{"compound": "SrZn5Se6", "space_group": "C2/m, No. 12", "method": "HSE06", "average nearest-neighbor distance at the 6-coordinate Zn site [Å]": 2.764}
{"compound": "ordered ZnHf0.5Zr0.5N2", "space_group": "P2/m, No. 10", "method": "PBEsol", "average nearest-neighbor distance at the 6-coordinate Zn site [Å]": 2.263}
{"compound": "Zn3Sn3Se4Te2", "space_group": "C2/m, No. 12", "method": "r2SCAN", "average nearest-neighbor distance at the 6-coordinate Zn site [Å]": 2.939}